{"formula": "aluminum nitride (AlN)", "case": "substitutional Ir impurity at the Al site (IrAl), charge -2, spin 1, about C3v symmetry, nucleus: Al with 4 N at 1.82 to 1.91 Å, 3.48 Å from the atom with the most spin, mean of 3 alike", "xc": "r²SCAN on HSE06 geometries", "remark": "the isotropic part lacks core polarization", "a_iso(²⁷Al) [MHz]": -2.79, "axial part b of the aluminum-27 hyperfine interaction (A∥ = A_iso + 2b) [MHz]": 0.29}
{"formula": "θ-alumina", "sg": "C2/m", "case": "substitutional Hf impurity at the Al site complexed with a substitutional Mg impurity at the Al site (HfAl–MgAl), charge +1, spin 1/2, on the Al site with 6 O at a mean 1.93 Å and the Al site with 6 O at a mean 1.93 Å, about C1 symmetry, nucleus: Al with 6 O at 1.87 to 1.96 Å, 1.96 Å from the atom with the most spin", "xc": "PBEsol on HSE06 geometries", "remark": "HSE06, which gave the structure, may spread the hole too far; the isotropic part lacks core polarization", "a_iso(²⁷Al) [MHz]": -10.5, "axial part b of the aluminum-27 hyperfine interaction (A∥ = A_iso + 2b) [MHz]": 0.47}